First-principles data

Formula  Space group  Functional  Result
monoclinic SrAg₂SnSe₂S₂  No. 5  r2SCAN+rVV10 shifted to the HSE06 gap  index of refraction for 589 nm light polarized perpendicular to the bc-plane 2.68; b-axis refractive index at 589 nm 3.05; refractive index along the c axis at 589 nm 3.06
hexagonal Hf₅Ti  No. 189  DFT-r2SCAN  σ_abs/V for a small spherical nanoparticle in water at λ = 400–700 nm 12 μm²/μm³; σ_abs/V for a small spherical nanoparticle in water at λ = 700–1350 nm 4.2 μm²/μm³
hexagonal Ni₃Cu₃Zn  No. 176  DFT-r2SCAN  Ni 3d PDOS per atom integrated over occupied states 8.9; band center ε_3d − EF of occupied Ni states -1.74 eV; Cu 3d PDOS per atom integrated over occupied states 9.8; band center ε_3d − EF of occupied Cu states -3.13 eV; Zn 3d PDOS per atom integrated over occupied states 10; band center ε_3d − EF of occupied Zn states -7.60 eV
tetragonal Y₄CuIn₃  No. 123  DFT-r2SCAN  first-neighbor distance r(Y–Cu) 3.01 Å; first-neighbor distance r(Y–In) 3.27 Å
monoclinic C₆H₈MnO₄  No. 15  r2SCAN+rVV10  mean Mn spin moment together with the spin it induces in its surroundings 5 Bohr magnetons
tetragonal Sc₅PdAl₄  No. 123  DFT-r2SCAN  V/N 19 Å³ per atom
tetragonal NaP₇  No. 142  DFT-HSE06  calculated electronic band gap 2.5 eV
quadruple perovskite Cu₃CdFe₄O₁₂  -  r2SCAN+U  σ_abs/V for a small spherical nanoparticle in water at λ = 400–700 nm 14 μm²/μm³; σ_abs/V for a small spherical nanoparticle in water at λ = 700–1350 nm 7.1 μm²/μm³